First-principles data

vdW-DF-cx gives HfZrCSe (space group R3m, no. 160) (at the lattice parameters of HfZrCS) a calculated E_gap of 0.00 eV. HISS gives Cu7Co (space group Fm-3m, no. 225) (remark: not the ground state) a calculated E_gap of 0.00 eV. HSE predicts that Cs2SnHgBr6 (space group R-3, no. 148) ((0001) plane strained biaxially by +3.6%, remaining dimensions unchanged) has a calculated E_gap of 0.94 eV. HSE predicts that Zn4SSe3 (space group P3m1, no. 156) has a calculated E_gap of 2.45 eV. r²SCANh gives Pb2Zn3Se4Te (space group R3m, no. 160) a calculated E_gap of 0.75 eV. HSE06+D3(BJ) gives BiSb3Se6 (space group Cm, no. 8) a calculated E_gap of 0.39 eV. B1WC predicts that LiAuH2 (space group R-3m, no. 166) (ε = +3% along [0001], all other strain components zero) has a calculated E_gap of 1.13 eV. TASK gives AgCu2Al2 (space group P3m1, no. 156) a calculated E_gap of 0.00 eV. HSE gives In3Al3NP5 (space group P3m1) (+1% uniaxial strain along [1-100]) a calculated E_gap of 0.28 eV. r²SCAN gives Ag2CdVTe4 (space group I-42m) (-1.5% uniaxial strain along [001], other dimensions held) a calculated E_gap of 0.00 eV. r²SCAN predicts that FeNi2Ag (space group R-3m) has a calculated E_gap of 0.00 eV. HSE06+D3(BJ) predicts that vanadium dichloride (space group C2/m, no. 12) (strained +1.5% in shear between [010] and [001]) has a calculated E_gap of 4.09 eV.